Simulation summary

formula & space group & system & functional & maximum power factor per unit relaxation time (PF/τ) at 300 K [×10¹⁰ W/(m K² s)] & maximum power factor per unit relaxation time (PF/τ) at 600 K [×10¹⁰ W/(m K² s)] & maximum power factor per unit relaxation time (PF/τ) at 900 K [×10¹⁰ W/(m K² s)] \\
\hline
bismuth palladium oxide BiPd2O4 & P-1 & mobile electrons & HSE06 + spin-orbit coupling & 12 & 27 & 34 \\
Sr3Se2S & P-3m1 & mobile electrons & r²SCAN + spin-orbit coupling & 10 & 29 & 52 \\